Calculated properties

Cs4RuO5 [C2] by r2SCAN meta-GGA => magnetization M 0.00 Bohr magnetons per atom
Na2CdSn3O8 [R-3m] by HSE06 hybrid DFT => magnetization M 0.00 Bohr magnetons per atom
TlP [C2/m] by r2SCAN meta-GGA => magnetization M 0.00 Bohr magnetons per atom
allochalcoselite (PbCu₆O₈Se₂Cl₅) by r2SCAN+U => magnetization M 0.00 Bohr magnetons per atom
tetragonal ZrMg₂Sc₂ [I4/mmm] by r2SCAN meta-GGA => magnetization M 0.00 Bohr magnetons per atom
tetragonal BeZnTe₂ [P4̄m2] by HSE06 hybrid DFT => magnetization M 0.00 Bohr magnetons per atom
orthorhombic As₂S₅ [Fdd2] by HSE06 hybrid DFT => magnetization M 0.00 Bohr magnetons per atom
monoclinic V₂RhCaBa₂F₁₄ [C2/c] by r2SCAN+U (remark: the magnetic order is undecided) => magnetization M 0.25 Bohr magnetons per atom